When the (110) surface of Pd4NiIn5 [P4/mmm] (9.1 Å film) is calculated with r2SCAN meta-GGA, the surface energy γ is 0.89 J m-2.